Within r2SCAN, orthorhombic Ni<sub>14</sub>PdCu (Amm2, No. 38) is found to have an ω<sub>p</sub> of 5.63 eV, a root-mean-square Fermi velocity of 3.38 ×10⁵ m/s, a λ × ρ<sub>0</sub> of 7.83 ×10⁻¹⁶ Ω m², a smallest principal plasma frequency of 5.30 eV, a maximum plasma frequency of 5.83 eV and a product of bulk resistivity and mean free path (ρ<sub>0λ</sub>) along the optimal axis of 7.36 ×10⁻¹⁶ Ω m².
cubic Sc<sub>7</sub>Sn (Fm-3m, No. 225) was studied in r2SCAN, where its ω<sub>p</sub> equals 1.85 eV, its root-mean-square Fermi velocity equals 2.20 ×10⁵ m/s and its λ × ρ<sub>0</sub> equals 33.2 ×10⁻¹⁶ Ω m².
Within r2SCAN, cubic V<sub>6</sub>FeIn (Pm-3, No. 200) is found to have an ω<sub>p</sub> of 2.71 eV, a root-mean-square Fermi velocity of 2.57 ×10⁵ m/s, a λ × ρ<sub>0</sub> of 19.0 ×10⁻¹⁶ Ω m² and a spin polarization of the current of -38 %.
Within r2SCAN, hexagonal La<sub>3</sub>Pt<sub>2</sub>In<sub>3</sub> (P-62m, No. 189) is found to have an ω<sub>p</sub> of 3.25 eV, a root-mean-square Fermi velocity of 3.99 ×10⁵ m/s, a λ × ρ<sub>0</sub> of 20.2 ×10⁻¹⁶ Ω m², a smallest principal plasma frequency of 2.63 eV, a maximum plasma frequency of 4.23 eV and a product of bulk resistivity and mean free path (ρ<sub>0λ</sub>) along the optimal axis of 11.9 ×10⁻¹⁶ Ω m².
Within r2SCAN+rVV10, orthorhombic Sr<sub>2</sub>YGeSe<sub>5</sub> (Cmc2<sub>1</sub>, No. 36) is found to have an ω<sub>p</sub> of 2.14 eV, a root-mean-square Fermi velocity of 10.0 ×10⁵ m/s, a λ × ρ<sub>0</sub> of 108 ×10⁻¹⁶ Ω m², a smallest principal plasma frequency of 0.08 eV, a maximum plasma frequency of 3.71 eV and a product of bulk resistivity and mean free path (ρ<sub>0λ</sub>) along the optimal axis of 36.3 ×10⁻¹⁶ Ω m².
Within r2SCAN, cubic HoHg (Pm-3m, No. 221) is found to have an ω<sub>p</sub> of 4.93 eV, a root-mean-square Fermi velocity of 5.97 ×10⁵ m/s and a λ × ρ<sub>0</sub> of 12.6 ×10⁻¹⁶ Ω m².
orthorhombic AuZn<sub>4</sub>Ga (Imma, No. 74) was studied in r2SCAN, where its ω<sub>p</sub> equals 7.13 eV, its root-mean-square Fermi velocity equals 11.3 ×10⁵ m/s, its λ × ρ<sub>0</sub> equals 11.6 ×10⁻¹⁶ Ω m², its smallest principal plasma frequency equals 5.52 eV, its maximum plasma frequency equals 8.11 eV and its product of bulk resistivity and mean free path (ρ<sub>0λ</sub>) along the optimal axis equals 9.32 ×10⁻¹⁶ Ω m².
Within r2SCAN, CaCu9Sn2 (P4/mbm) is found to have an ω<sub>p</sub> of 3.63 eV, a root-mean-square Fermi velocity of 4.78 ×10⁵ m/s, a λ × ρ<sub>0</sub> of 19.6 ×10⁻¹⁶ Ω m², a smallest principal plasma frequency of 3.22 eV, a maximum plasma frequency of 4.34 eV and a product of bulk resistivity and mean free path (ρ<sub>0λ</sub>) along the optimal axis of 14.6 ×10⁻¹⁶ Ω m².